Crystal & Space group & System & Functional & Remark & Result \\
\hline
BiGaSe₃ & Ama2, No. 40 & - & r²SCAN+rVV10 & - & formation energy per atom -0.5 eV atom⁻¹ \\
Co₂AlGe & Pmma, No. 51 & - & r²SCAN & - & formation energy per atom -0.2 eV atom⁻¹ \\
MnHfO₄(AsO₄) & P2₁/m, No. 11 & - & r²SCAN+rVV10 & - & theoretical density 4.02 g/cc; energy relative to competing phases 163 meV/atom; cohesive energy 5.18 eV atom⁻¹ \\
neodymium monosilicate & C2/c, No. 15 & (20-1)-oriented surface & r²SCAN & 4f levels left out & ionization potential 6.2 eV \\